Calculated properties

alpha-GeTe, Ti interstitial defect by r²SCAN+rVV10 => minimum Ti–Te interatomic distance in charge state +4 2.63 Å, minimum Ti–Te interatomic distance in charge state +3 2.68 Å
Te-I, Ti interstitial defect by r²SCAN+rVV10 (remark: this charge state isn't settled) => minimum Ti–Te interatomic distance in charge state +3 2.69 Å, minimum Ti–Te interatomic distance in charge state +2 2.65 Å, minimum Ti–Te interatomic distance in charge state +1 2.61 Å, minimum Ti–Te interatomic distance in charge state -1 2.64 Å